DFT (PBEsol) run on tetragonal Pt₄Ag₃Sn [I4/mmm, tetragonal], +2.4% (110) biaxial strain (remark: doubtful: two programs disagree under PBEsol) finished: n(193 nm) = 1.537
DFT (r2SCAN) run on tetragonal Zr₂MoC₂ [P4/mbm, tetragonal] finished: calculated density = 7.761 g/cc, mean NN distance = 2.323 Å, a-axis length = 6.223 Å, c = 3.342 Å, average nearest-neighbor distance at the 9-coordinate C site = 2.490 Å
DFT (r2SCAN) run on Ca2Co2SiN [Immm] finished: longest Si bond length in the first coordination shell = 2.254 Å
DFT (r2SCAN) run on tetragonal Ti₂NbAl [P4/mmm, tetragonal], same cell size and shape as Ti₂MoAl finished: Debye temperature from elastic constants = 434.6 K
hybrid DFT (HSE06) run on orthorhombic TiPd₃Au₂ [Cmmm, orthorhombic] finished: average volume per atom = 15.7 Å³ per atom
PBEsol+DMFT run on L12 TaCo₃, +1.5% uniaxial deformation along [111] finished: calculated E_gap = 0.00 eV
DFT (PBEsol) run on rhombohedral IrNi₃Ag₄ [R3m, rhombohedral] finished: average volume per atom = 14.0 Å³ per atom
hybrid DFT (HSE06) run on Pb2Mg2SSe3 [P3m1] finished: average volume per atom = 31.0 Å³ per atom
PET-OMat-S (machine-learned potential) run on monoclinic cobalt sesquiselenide [P2₁/m, monoclinic] finished: average volume per atom = 17.4 Å³ per atom
SevenNet-0 (machine-learned potential) run on monoclinic Ca₂ZrPbO₆ [P2₁/c, monoclinic] finished: formation energy from the elements = -2.52 eV per atom
PET-MAD-S 1.6+D3(BJ) (machine-learned potential) run on Sc2GaF9 [P-3m1], -3.6% uniaxial strain along [0001] finished: average volume per atom = 15.1 Å³ per atom
hybrid DFT (HSE06) run on orthorhombic Pt₃Se [Cmcm, orthorhombic] finished: average DOS within approximately ±0.2 eV of the Fermi level = 0.408 states/eV per atom